Calculated properties

r2SCAN shifted to the HSE06 gap+SOC predicts that orthorhombic BiInSn2Te5 (space group #36) has a refractive index in the long-wavelength limit of 4.46, an electronic contribution to the dielectric constant of 19.9, a 589 nm refractive index of 4.32, a Δn (long-wavelength limit) of 0.672, a birefringence Δn at 589 nm of 0.346 and an absorption threshold for vertical transitions at α = 1 μm⁻¹ of 0.89 eV. r2SCAN+rVV10 shifted to the HSE06 gap gives Mg(HSeO3)2·4H2O (space group C2/c) a refractive index in the long-wavelength limit of 1.60, an electronic contribution to the dielectric constant of 2.55, a 589 nm refractive index of 1.61, a Δn (long-wavelength limit) of 0.064, a birefringence Δn at 589 nm of 0.069 and a V-number of 49. r2SCAN+rVV10 shifted to the HSE06 gap predicts that hexagonal Sr(SH)I (space group #186) has a refractive index in the long-wavelength limit of 1.87, an electronic contribution to the dielectric constant of 3.50, a 589 nm refractive index of 1.92, a Δn (long-wavelength limit) of 0.006, a birefringence Δn at 589 nm of 0.010 and a V-number of 27. r2SCAN shifted to the HSE06 gap gives CsBa2(N3)5 (space group Pnma) a refractive index in the long-wavelength limit of 1.83, an electronic contribution to the dielectric constant of 3.34, a 589 nm refractive index of 1.87, a Δn (long-wavelength limit) of 0.144, a birefringence Δn at 589 nm of 0.159 and a V-number of 26. r2SCAN+rVV10 shifted to the HSE06 gap gives triclinic C20H18CdN2O10 (space group #2) a refractive index in the long-wavelength limit of 1.77, an electronic contribution to the dielectric constant of 3.14, a 589 nm refractive index of 1.82, a Δn (long-wavelength limit) of 0.259, a birefringence Δn at 589 nm of 0.283 and a V-number of 20. r2SCAN shifted to the HSE06 gap predicts that trigonal Ra3ZnGe2O8 (space group #164) has a refractive index in the long-wavelength limit of 1.88, an electronic contribution to the dielectric constant of 3.53, a 589 nm refractive index of 1.91, a Δn (long-wavelength limit) of 0.038, a birefringence Δn at 589 nm of 0.040 and a V-number of 44. r2SCAN+rVV10 shifted to the HSE06 gap predicts that hexagonal TlScTe2 (space group #194) has a refractive index in the long-wavelength limit of 3.19, an electronic contribution to the dielectric constant of 10.2, a 589 nm refractive index of 4.10, a Δn (long-wavelength limit) of 0.110, a birefringence Δn at 589 nm of 0.361 and an absorption threshold for vertical transitions at α = 1 μm⁻¹ of 1.87 eV. r2SCAN+U shifted to the HSE06 gap predicts that Ni2Fe3Nb(PO4)6 (space group R3) has a refractive index in the long-wavelength limit of 1.81, an electronic contribution to the dielectric constant of 3.26, a 589 nm refractive index of 1.85, a Δn (long-wavelength limit) of 0.015, a birefringence Δn at 589 nm of 0.011 and a V-number of 24.